With r²SCAN+U, we obtain for the (10-11) surface of FeGaO3 (P63/mmc) (remark: may be polar) a γ<sub>surf</sub> of 1.7 J/m².
Calculations on the (107) surface of Sr2Mn2ZnAs2O2 (I4/mmm) with DFT-r2SCAN (remark: perhaps lowered by a distortion) yield a γ<sub>surf</sub> of 1.1 J/m².
Calculations on the (100) surface of HfOs3B (Pm-3m) with DFT-PBEsol yield a γ<sub>surf</sub> of 3.2 J/m².
With DFT-r2SCAN, we obtain for the (102) surface of tetragonal intermetallic Ti<sub>4</sub>Co<sub>2</sub>Pd<sub>3</sub>Sn<sub>4</sub> (P4<sub>2</sub>/nmc) a γ<sub>surf</sub> of 1.7 J/m².
With DFT-r2SCAN, we obtain for the (001) surface of orthorhombic lutetium rhenium nitride (LuReN<sub>3</sub>) (Pnma) a γ<sub>surf</sub> of 1.3 J/m².
Calculations on the (11-20) surface of hexagonal scandium manganese silicide (ScMnSi) (P-62m) with DFT-r2SCAN yield a γ<sub>surf</sub> of 1.7 J/m².
Calculations on the (120) surface of orthorhombic silver zinc gallium sulfide (AgZn<sub>2</sub>GaS<sub>4</sub>) (Pmn2<sub>1</sub>) with r²SCAN+rVV10 yield a γ<sub>surf</sub> of 0.6 J/m².
With DFT-r2SCAN, we obtain for the (0001) surface of hexagonal rhenium iron boride (Re<sub>2</sub>FeB) (P6<sub>3</sub>/mmc) a γ<sub>surf</sub> of 2.5 J/m².